Calculated properties

Calculations on the (11-20) facet of trigonal AlAs3GaIn (P3m1, No. 156) (6.2 Å film) with DFT-PBEsol (remark: doubtful: it includes the strain energy of another functional's geometry) yield a surface energy of 0.70 J m⁻². Calculations on the (001) facet of CrB-type NiZr (6.0 Å film) with DFT-PBE yield a surface energy of 1.89 J m⁻². Calculations on the (0001) facet of α-O3Ti2 (6.9 Å film) with DFT-PBEsol yield a surface energy of 1.85 J m⁻². Calculations on the (11-20) facet of trigonal AlB3N4 (P3m1, No. 156) (4.0 Å film) with SevenNet-l3i5 (machine-learned potential) yield a surface energy of 1.06 J m⁻². With DFT-PBE, we obtain for the (110) facet of AlAs (6.0 Å film) a surface energy of 0.76 J m⁻². With DFT-r2SCAN, we obtain for the (010) facet of monoclinic Sb4Se3Te3 (C2/m, No. 12) (4.1 Å film) (remark: doubtful: it includes the strain energy of another functional's geometry) a surface energy of 0.11 J m⁻². Calculations on the (11-20) facet of rhombohedral Pb3S4SeSn2 (R3m, No. 160) (6.4 Å film) with DFT-PBE yield a surface energy of 0.37 J m⁻². Calculations on the (001) surface of tetragonal WSi2 (I4/mmm) (11.7 Å film) with DFT-PBE (remark: doubtful: it includes the strain energy of another functional's geometry) yield a surface energy of 2.54 J m⁻².